{"formula": "dried a-SiO₂ with strained, exposed Si sites and 1.4 free OH/nm²", "case": "reaction O-H* + Ge2H6 → O-GeH2(GeH3)* + H2, cell footprint 1.45 nm², gas pressure set to 10 Pa", "xc": "transition-state theory on HSE06-D3(BJ)//r2SCAN+rVV10", "remark": "r2SCAN+rVV10 missed its lab check on sticking probabilities; one patch of a glass that a learned potential made; the slab has a lower form; with estimated vibrations", "log10 of the rate constant of the reaction from the adsorbed state in s⁻¹ (250 °C)": -8.2}
{"formula": "bare Ru(0001)", "case": "reaction [C5H7O2]* + HfCp2Cl2 → Cl* + [C5H7O2]Hf(C5H5)2Cl* (HfCp2Cl2 = dichlorobis(cyclopentadienyl)hafnium) at a full inhibitor layer of acetylacetone (enol) (bound by Hacac → C5H7O2* + ½ H2; 2.5 per nm²), less one molecule per cell,, 1.57 nm² cell, gas at 10 Pa", "xc": "transition-state theory on rev-vdW-DF2//r2SCAN+rVV10", "remark": "not checked against measurements; with estimated vibrations", "log10 of the rate constant of the reaction from the adsorbed state in s⁻¹ (250 °C)": 6.6}
{"formula": "w-CoO(0001) with a bridging OH density of 5.7 × 10¹⁴ cm⁻² (Co native oxide model)", "case": "reaction [C5H7O2]* + Ru(tmm)(CO)3 → [C5H7O2]Ru(tmm)(CO)2* + CO (Ru(tmm)(CO)3 = tricarbonyl(trimethylenemethane)ruthenium) at a full inhibitor layer of acetylacetone (enol) (bound by Hacac + OH* → C5H7O2* + H2O; 2.8 per nm²), less one molecule per cell,, cell footprint 1.40 nm², gas pressure set to 10 Pa", "xc": "transition-state theory on optB88-vdW//r2SCAN+rVV10", "remark": "not checked against measurements; a higher saddle may lie on the way; this method nearly closes the oxide's gap; with estimated vibrations", "log10 of the rate constant of the reaction from the adsorbed state in s⁻¹ (250 °C)": -11.7}
{"formula": "amorphous HfO2 with 6.7 OH per nm², carrying the product of O-H* + RuO4 → O-RuO3(OH)*", "case": "reaction RuO3(OH)* + H2 → RuHO2(OH)2*, cell footprint 1.19 nm², gas pressure set to 10 Pa", "xc": "transition-state theory on rev-vdW-DF2//r2SCAN+rVV10", "remark": "not checked against measurements; its electronic state is in doubt; one patch of a glass that a learned potential made; other bonds change too; with estimated vibrations", "log10 of the rate constant of the reaction from the adsorbed state in s⁻¹ (250 °C)": -7.3}
{"formula": "Mo (110), bare", "case": "reaction [C2H5O]* + Mo(PhEt)2 → [C2H5O]Mo(PhEt)* + PhEt (Mo(PhEt)2 = bis(ethylbenzene)molybdenum) at a full inhibitor layer of ethanol (bound by EtOH → C2H5O* + ½ H2; 5.9 per nm²), cell footprint 1.54 nm², gas pressure set to 10 Pa", "xc": "transition-state theory on rev-vdW-DF2//r2SCAN+rVV10", "remark": "not checked against measurements; from a constrained structure, not a true saddle; with estimated vibrations", "log10 of the rate constant of the reaction from the adsorbed state in s⁻¹ (250 °C)": -25.4}
{"formula": "OH/NH-covered β-Si₃N₄(0001), with 6.0 OH nm⁻² and 6.0 NH nm⁻²", "case": "reaction O-[C4H12NSi]* + MoO2Cl2 → O-MoOCl2(O[C4H12NSi])* at a full inhibitor layer of bis(dimethylamino)dimethylsilane (bound by SiMe2(NMe2)2 + H* → SiC4H12N* + C2H7N; 2.0 per nm²), cell footprint 1.50 nm², gas pressure set to 10 Pa", "xc": "transition-state theory on optB88-vdW//r2SCAN+rVV10", "remark": "not checked against measurements; from a constrained structure, not a true saddle; the slab has a lower form; with estimated vibrations", "log10 of the rate constant of the reaction from the adsorbed state in s⁻¹ (400 °C)": -5.0}
{"formula": "W (110), bare", "case": "reaction [C2H6N]* + Hf(MeCp)2Me(OMe) → Me* + [C2H6N]Hf(MeCp)2(OMe) (Hf(MeCp)2Me(OMe) = methoxo(methyl)bis(methylcyclopentadienyl)hafnium) at a full inhibitor layer of bis(dimethylamino)dimethylsilane (bound by SiMe2(NMe2)2 → SiC4H12N* + C2H6N*; 1.3 per nm²), cell footprint 1.48 nm², gas pressure set to 10 Pa", "xc": "transition-state theory on optB88-vdW//r2SCAN+rVV10", "remark": "not checked against measurements; from a constrained structure, not a true saddle; with estimated vibrations", "log10 of the rate constant of the reaction from the adsorbed state in s⁻¹ (250 °C)": -13.4}
{"formula": "OH-terminated amorphous Al₂O₃ (7.2 OH nm⁻²)", "case": "reaction phenol → OPh* + H* (by O-H scission), cell footprint 1.11 nm², gas pressure set to 10 Pa", "xc": "transition-state theory on optB88-vdW//r2SCAN+rVV10", "remark": "r2SCAN+rVV10 missed its lab check on sticking probabilities; a lower path may exist; includes a surface proton's move; one patch of a glass that a learned potential made; the slab has a lower form; with estimated vibrations", "log10 of the rate constant of the reaction from the adsorbed state in s⁻¹ (250 °C)": 5.6}